DFT results

We ran r2SCAN+D3(BJ)-ATM on a (101̄0)-oriented surface of rhombohedral Au₄Ca₂MgSr [R3̄m, No. 166] (5.7 Å thick film) and found that its work function is 3.00 eV.
We ran HSE06 on SnGe [Pmma] and found that its calculated band gap is 0.00 eV.
We ran HISS on a (112̄0)-oriented surface of rhombohedral ordered In₀.₂Ga₀.₈P [R3m, No. 160] (3.9 Å thick film) and found that its calculated band gap is 2.83 eV.
We ran r2SCAN+D3(BJ)-ATM on a tantalum substitutional on germanium (Ta(Ge)) in cadmium germanium phosphide chalcopyrite (1 of 8 replaced) and found that its net spin moment of the cell is 1 μB and its largest spin moment on one atom is 0.451 μB.
We ran OFR2 on Bi substituting for Sn in Pt9ZnSn2 [P4/mmm] (1 in 8) and found that its density of states within about 0.4 eV of the Fermi level is 0.522 states/eV per atom.
We ran r2SCAN on tetragonal Ge₂Mg₆Sr [P4/mmm, No. 123] and found that its lattice constant a is 4.476 Å and its lattice constant c is 10.37 Å.
We ran HSE06 on a (001)-oriented surface of orthorhombic Ir₆NbTi₅ [Immm, No. 71] (12.2 Å thick film) (remark: doubtful: it includes the strain energy of another functional's geometry) and found that its surface energy is 2.93 J/m².
We ran OFR2 on hexagonal NiSb₃Zr₅ [P6₃/mcm, No. 193] and found that its density of states within about 0.4 eV of the Fermi level is 0.665 states/eV per atom.
We ran r2SCAN+SOC on the (001) surface of PtSbTe [P213] (9.8 Å film) and found that its density of states within about 0.2 eV of the Fermi level is 0.389 states/eV per atom.
When the (001) surface of Pd2Au8Ag [C2/m] (12.3 Å film) is calculated with PET-MAD-S 1.6 (machine-learned potential), the surface energy is 1.29 J/m².
When Sr8BiSb3O2 [Amm2] is calculated with r2SCAN, the volume is 31.1 Å³ per atom.
When a tungsten substitutional on calcium (W(Ca)) in triclinic CaGe₂O₅ [P1̄, No. 2] (1 of 4 replaced) is calculated with HSE06, the substitution energy is 8.76 eV.